Computed values

[PBE0-D3(BJ)//ωB97X-D3(BJ)] gas-phase dissociative ionization e⁻ + TeH(OEt) → TeH⁺ + OEt + 2 e⁻ (remark: not checked against measurements; a structure keeps a stray imaginary mode): reaction threshold energy from thermochemistry at 0 K = 10.92 eV
[optB88-vdW//rev-vdW-DF2] H loss from cyclo[CCHCHCHCH]* to the surface, giving cyclo[CCCHCHCH]* + H*, on Al/Rh-terminated RhAl(110) (remark: the same calculation in rev-vdW-DF2 missed its lab check): forward barrier E_a,fwd, referenced to the adsorbed reactant = 0.65 eV
[transition-state theory on rev-vdW-DF2//r2SCAN+rVV10] W (110), bare, tetrakis(tert-butoxo)hafnium adsorbed on a full inhibitor layer of trimethoxy(propyl)silane (bound by Si(nPr)(OMe)3 → SiC5H13O2* + CH2O* + ½ H2; 2.0 per nm²), less one molecule per cell,, 1.48 nm² cell, gas at 10 Pa (remark: not checked against measurements; the reference layer relaxed to a lower form; with estimated vibrations): log10 of the equilibrium fractional coverage of the molecular (non-dissociated) precursor state at 250 °C, ignoring its reactions = -7.5
[RPBE//r2SCAN+rVV10] Re(0001) whose terrace holds 5.7 Cl atoms per nm², etch step *ReCl2 + *Cl → ReCl3(g) (the Re is an adatom, and takes Cl from the terrace), 1.05 nm² cell (remark: not checked against measurements; the open-shell product is less sure): overall barrier height with desorption, max(E_j − E_i) for state j after state i = 3.23 eV
[r2SCAN+rVV10] anatase-phase TiO2, (001) film at -0.5% biaxial strain, space group I41/amd (remark: not checked against measurements): energy of the strained cell relative to the stress-free cell = 1.5 meV per formula unit, average in-plane stress (tensile positive) = -1.5 GPa
[transition-state theory on r2SCAN+rVV10] bare Mo(110), reaction Mo(PhEt)2 → C16H19Mo* + H* (by C-H scission; Mo(PhEt)2 = bis(ethylbenzene)molybdenum) at a full inhibitor layer of trimethoxy(propyl)silane (bound by Si(nPr)(OMe)3 → SiC5H13O2* + CH2O* + ½ H2; 2.0 per nm²), less one molecule per cell,, 1.54 nm² cell, gas at 10 Pa (remark: not checked against measurements; from a constrained structure, not a true saddle; with estimated vibrations): decadic logarithm of the reverse reaction rate constant, k in s⁻¹, at 250 °C = 2.4, base-10 logarithm of the reactive sticking coefficient, 250 °C = 0.0
[HSE06] IGZO [#10], interstitial fluorine atom (F_{i}), with its cations ordered, net spin 2 μB at charge +1 and 1 μB at charge 0, in a metastable form at charge 0 (remark: the same atoms are lower as another defect; such values missed their lab check): ħΩ (charge +1, +1/0 configuration coordinate) = 23 meV, structural relaxation energy of the q = 0 state from the atomic positions of the q = +1 state = 1.44 eV, Huang–Rhys factor in charge state 0, starting from the geometry of charge state +1 = 45, ħΩ (charge 0, +1/0 configuration coordinate) = 28 meV
[ωB97M-V//ωB97X-D3(BJ) (ωB97X-V for some structures)] the gas-phase oxidative addition MoCp(CO)(NO) + CH3OH → MoH(CH3O)Cp(CO)(NO) (remark: this method missed its lab check on transition metals' reaction enthalpies): enthalpy of reaction at 298 K = -84.5 kJ/mol, ΔG of reaction at 100 °C and 1 bar = -19.6 kJ/mol, ΔG of reaction at 200 °C and 1 bar = -2.0 kJ/mol, ΔG of reaction at 300 °C and 1 bar = 15.5 kJ/mol, ΔG of reaction at 400 °C and 1 bar = 32.8 kJ/mol
[scalar-relativistic ωB97M-V] single gas-phase pair of neutral Si and Ag atoms, lowest electronic state found, relative to the separate atoms (remark: not checked against measurements): potential energy of interaction with the atoms 1.8 Å apart = 0.983 eV, potential energy of interaction with the atoms 2 Å apart = -0.955 eV, potential energy of interaction with the atoms 2.2 Å apart = -1.685 eV
[HSE06 on r2SCAN+rVV10 geometries] Zn and Ti co-doped wurtzite Al0.67Sc0.33N (4.17% and 4.17% of cation sites, respectively), stress-free, one quasi-random Al28Sc16Ti2Zn2N48 cell, uniform polarization reversal through the layered hexagonal structure (remark: not checked against measurements; probably an upper bound): ΔE_sw (switching barrier) = 58.8 meV per formula unit
[PBEsol + dilute-defect thermodynamics] iridium monosilicide [#62], 0.2 at.% excess Si (remark: the same calculation in r2SCAN missed its lab check on diffusion in compounds; the perfect crystal would probably distort at 0 K; a lower path may exist; the crystal distorts easily, so it may depend on the cell; may not be converged with the cell's size): c-axis effective activation energy for diffusion mediated by Ir vacancies at 300 °C, E_f + E_m = 3.26 eV, c-axis effective activation energy for diffusion mediated by Si vacancies at 300 °C, E_f + E_m = 5.20 eV, Arrhenius activation energy of D_c for the Ir antisite-vacancy pair at 300 °C, including defect formation and migration = 9.80 eV, Arrhenius activation energy of D_c for the Si antisite-vacancy pair at 300 °C, including defect formation and migration = 3.22 eV, total effective activation energy along c for diffusion by vacancy pairs (divacancies) at 300 °C, formation plus migration = 5.17 eV, effective activation energy of Ir interstitial diffusion along the c axis at 300 °C (formation + migration) = 5.59 eV
[r2SCAN-D4//ωB97X-D3(BJ)] gas-phase ion-pair formation e⁻ + Me2S → SMe⁻ + CH3⁺ + e⁻, parent molecule: dimethyl sulfide (remark: not checked against measurements): reaction threshold energy from thermochemistry at 0 K = 11.30 eV
[CCSD(T)//ωB97X-D3(BJ)] reaction CoCl2Br(g) + e⁻ → CoClBr⁺(g) + Cl⁻(g) + e⁻ (remark: not checked against measurements; some of this molecule's thresholds have a large triples correction): reaction threshold energy from thermochemistry at 0 K = 8.86 eV
[r2SCAN+rVV10] bare (111)-oriented copper surface, surface Cu atom (bonded to 9 Cu, and to O of the adsorbate; 0.1 Å above the adsorbate-free surface's top heavy atom; one of 2 alike) beside intact adsorbed MoO2Cl2, coverage 1.14 per nm² (remark: partly dissociated, with a bond stretched by over 18%; at best metastable, as a reacted form is lower): d_min(Cu–Cu) = 2.50 Å, max. Cu-Cu bond distance = 2.60 Å, d(Cu–O_ads) = 2.23 Å
[HSE06 on r2SCAN geometries] a-GaZnO (Ga:Zn = 2:1), O atom (bonded to 2 Ga and 1 Zn at 1.81 to 2.00 Å), defect-free, quenched sample 1 (remark: such values missed their lab check; a learned potential made the glass): C_Q (e²qQ/h) of ¹⁷O = 5.35 MHz
[HSE06] tetragonal rutile tin dioxide, tungsten on the tin site (W_{Sn}): full width at half maximum of the emission band at 300 K for hole capture at charge +1 = 0.65 eV